First-principles data

Within r2SCAN-D4//ωB97X-D3(BJ), the gas-phase dissociative ionization e⁻ + AlH(NEtMe) → Al(NEtMe) + H⁺ + 2 e⁻ (remark: not checked against measurements) is found to have an E<sub>th</sub> (thermochemical, 0 K) of 15.60 eV.

Within B2GP-PLYP-D3(BJ)//ωB97X-D3(BJ), the gas-phase ion-pair formation e⁻ + CuH(hfac) → Cu(hfac)⁺ + H⁻ + e⁻ (hfac: hexafluoroacetylacetonato) (remark: not checked against measurements) is found to have an E<sub>th</sub> (thermochemical, 0 K) of 10.13 eV.

dissociative ionization of gaseous Mg(O<sub>2</sub>CH)<sub>2</sub> by electron impact to give Mg(O<sub>2</sub>CH), rearranged O<sub>2</sub>CH⁺ and 2 outgoing electrons was studied in PBE0-D3(BJ)//ωB97X-D3(BJ) (remark: not checked against measurements), where its E<sub>th</sub> (thermochemical, 0 K) equals 13.01 eV.

Within ωB97M-V//ωB97X-D3(BJ), the gas-phase dissociative ionization e⁻ + Si(OH)3 → Si(OH)2⁺ + OH + 2 e⁻ (remark: not checked against measurements) is found to have an E<sub>th</sub> (thermochemical, 0 K) of 12.34 eV.

Within B2GP-PLYP-D3(BJ)//ωB97X-D3(BJ), the gas-phase ion-pair formation e⁻ + MgCl(NEt2) → Mg(NEt2)⁺ (rearranged) + Cl⁻ + e⁻ (remark: not checked against measurements) is found to have an E<sub>th</sub> (thermochemical, 0 K) of 7.93 eV.

Within CCSD(T)//ωB97X-D3(BJ), the gas-phase dissociative ionization e⁻ + HfH3 → HfH2 + H⁺ + 2 e⁻ (remark: not checked against measurements) is found to have an E<sub>th</sub> (thermochemical, 0 K) of 16.73 eV.

dissociative electron capture by gaseous ZrCl<sub>3</sub>(NC<sub>4</sub>H<sub>8</sub>) to give ZrCl<sub>2</sub>(NC<sub>4</sub>H<sub>8</sub>)⁻ and atomic chlorine (ligand: pyrrolidino) was studied in PBE0-D3(BJ)//ωB97X-D3(BJ) (remark: not checked against measurements), where its E<sub>th</sub> (thermochemical, 0 K) equals 4.32 eV.

Within B2GP-PLYP-D3(BJ)//ωB97X-D3(BJ), the ZrS + S⁺ + 2e⁻ channel in the electron ionization of gas-phase ZrS<sub>2</sub> (remark: not checked against measurements; a ground state's spin is unsure) is found to have an E<sub>th</sub> (thermochemical, 0 K) of 15.44 eV.

Within B2GP-PLYP-D3(BJ)//ωB97X-D3(BJ), the gas-phase dissociative electron attachment e⁻ + MoHF → MoH + F⁻ (remark: not checked against measurements) is found to have an E<sub>th</sub> (thermochemical, 0 K) of 1.69 eV.

the gas-phase dissociative electron attachment e⁻ + InMePh → InMe⁻ + Ph was studied in r2SCAN-D4//ωB97X-D3(BJ) (remark: not checked against measurements), where its E<sub>th</sub> (thermochemical, 0 K) equals 1.18 eV.

Within ωB97M-V//ωB97X-D3(BJ), the gas-phase ion-pair formation e⁻ + B(SiCl3)Cl2 → BCl2⁺ + SiCl3⁻ + e⁻ (remark: not checked against measurements) is found to have an E<sub>th</sub> (thermochemical, 0 K) of 8.00 eV.

Within PBE0-D3(BJ)//ωB97X-D3(BJ), the gas-phase dissociative electron attachment e⁻ + BH2(tBu) → BH2 + tBu⁻ (remark: not checked against measurements) is found to have an E<sub>th</sub> (thermochemical, 0 K) of 4.13 eV.

dissociative electron attachment to gas-phase GeCl<sub>2</sub>I<sub>2</sub> yielding Cl⁻ and GeClI<sub>2</sub> was studied in B2GP-PLYP-D3(BJ)//ωB97X-D3(BJ) (remark: not checked against measurements), where its E<sub>th</sub> (thermochemical, 0 K) equals 0.04 eV.

Within B2GP-PLYP-D3(BJ)//ωB97X-D3(BJ), the gas-phase dissociative ionization e⁻ + In(NH2)2 → In(NH2) + NH2⁺ + 2 e⁻ (remark: not checked against measurements) is found to have an E<sub>th</sub> (thermochemical, 0 K) of 12.21 eV.

Within B2GP-PLYP-D3(BJ)//ωB97X-D3(BJ), the gas-phase dissociative ionization e⁻ + ZrCl4(NHMe2) → ZrCl4 + HNMe2⁺ + 2 e⁻ (remark: not checked against measurements) is found to have an E<sub>th</sub> (thermochemical, 0 K) of 9.34 eV.

the dissociative (e,2e) reaction of gas-phase GaH yielding Ga⁺ and atomic H was studied in ωB97M-V//ωB97X-D3(BJ) (remark: not checked against measurements), where its E<sub>th</sub> (thermochemical, 0 K) equals 8.71 eV.